Calculated properties

| formula | case | method | remark | work function with the adsorbate [eV] |
|---|---|---|---|---|
| Ru(0001) with one hcp-bound O atom per four top-layer Ru atoms (2×2 periodicity) | reacted HfCp2Me2 (split into C11H13Hf (on O) and CH3 (on Ru)), θ = 0.99 nm⁻² | r²SCAN on r²SCAN+rVV10 geometries | other products may be lower | 3.83 |